Simulation summary

According to r2SCAN+D3(BJ), C10H12N2 (space group Cc) (under 0.5 GPa) has a lowest optical phonon at the zone centre (negative if imaginary) of 41.68 cm⁻¹.
At the PBEsol level, C14H18Br2At2N2 (space group P-1) (under 1.5 GPa) shows a calculated band gap of 2.2 eV.